Simulation summary

| Crystal | Space group | Case | Functional | Remark | Activation barrier for oxygen vacancy migration in three dimensions [eV] |
|---|---|---|---|---|---|
| Ag2NiGeO4 | P2/m | ion: O, by: vacancy, directions: 3 | r2SCAN+U (on a learned potential's structures, which DFT didn't relax again where its forces were small, with any size correction from that potential's own relaxations) | here with no correction for the supercell's size | 3.61 |
| orthorhombic CaHfO3 | Pnma | - | r2SCAN (on a learned potential's structures, which DFT didn't relax again where its forces were small, with any size correction from that potential's own relaxations) | - | 0.75 |
| bixbyite Y2O3 | - | ion: O, by: vacancy, directions: 3 | r2SCAN (on a learned potential's structures, which DFT didn't relax again where its forces were small, with any size correction from that potential's own relaxations) | here with no correction for the supercell's size | 1.00 |
| LiNbO3-type MgGeO3 | - | ion: O, by: vacancy, directions: 3 | r2SCAN (on a learned potential's structures, which DFT didn't relax again where its forces were small, with any size correction from that potential's own relaxations) | - | 0.74 |
| InOsO4 | P21/c | - | r2SCAN (on a learned potential's structures, which DFT didn't relax again where its forces were small, with any size correction from that potential's own relaxations) | - | 1.96 |
| ilmenite-type MnGeO3 | - | ion: O, by: vacancy, directions: 3 | r2SCAN+U (on a learned potential's structures, which DFT didn't relax again where its forces were small, with any size correction from that potential's own relaxations) | - | 2.06 |
| tetragonal Sr2FeMoO6 | I4/m | - | r2SCAN+U (on a learned potential's structures, which DFT didn't relax again where its forces were small, with any size correction from that potential's own relaxations) | here with no correction for the supercell's size | 0.64 |
| cubic Gd2O3 | - | - | r2SCAN (on a learned potential's structures, which DFT didn't relax again where its forces were small, with any size correction from that potential's own relaxations) | - | 0.98 |
| V2O3 | Ibca | - | r2SCAN+U (on a learned potential's structures, which DFT didn't relax again where its forces were small, with any size correction from that potential's own relaxations) | here with no correction for the supercell's size | 1.08 |
| CuNbO3 | R3c | ion: O, by: vacancy, directions: 3 | r2SCAN+U (on a learned potential's structures, which DFT didn't relax again where its forces were small, with any size correction from that potential's own relaxations) | - | 0.62 |
| La3GaO6 | Cmc21 | ion: O, by: vacancy, directions: 3 | r2SCAN (on a learned potential's structures, which DFT didn't relax again where its forces were small, with any size correction from that potential's own relaxations) | - | 1.30 |
| ScVO3 | Pnma | - | r2SCAN+U (on a learned potential's structures, which DFT didn't relax again where its forces were small, with any size correction from that potential's own relaxations) | here with no correction for the supercell's size | 0.48 |